Calculations on a neutral H interstitial in HfPt4Se10 (P-3m1) (45-atom cell, from the pure elements) with r2SCAN+D3(BJ) yield a formation energy of 0.96 eV.
With r2SCAN+rVV10, we obtain for the neutral zirconium vacancy (20-fold site) in ZrCuAl2 (C2/m, #12) (36-atom host supercell, chemical potentials taken from the elemental phases) (remark: doubtful: it includes the strain energy of another functional's geometry) a formation energy of 3.47 eV.
With DFT (PBEsol), we obtain for the neutral iridium vacancy in SrIr2Si2 (I4/mmm, #139) (25-atom host supercell, chemical potentials taken from the elemental phases) a formation energy of 2.50 eV.
Calculations on the neutral antimony vacancy in KSb4F13 (I-4, #82) (36-atom host supercell, chemical potentials taken from the elemental phases) with DFT (PBEsol) yield a formation energy of 4.50 eV.
Calculations on neutral oxygen at an interstitial site in Ti6VMoC4 (R3m, #160) (24-atom host supercell, chemical potentials taken from the elemental phases) with DFT (PBEsol) yield a formation energy of -6.06 eV.
Calculations on a neutral Te vacancy (site 1 of 3) in Cd6STe5 (C222) (24-atom cell, from the pure elements) with MACE-MPA-0 (machine-learned potential) yield a formation energy of 2.31 eV.
Calculations on the neutral yttrium vacancy in Mg2Y2Cu (C2/c, #15) (30-atom host supercell, chemical potentials taken from the elemental phases) with DFT (PBEsol) yield a formation energy of 1.83 eV.
Calculations on neutral boron at an interstitial site in Ti2Ni3Cu3 (R32, #155) (32-atom host supercell, chemical potentials taken from the elemental phases) with MACE-MPA-0 (machine-learned potential) yield a formation energy of 0.58 eV.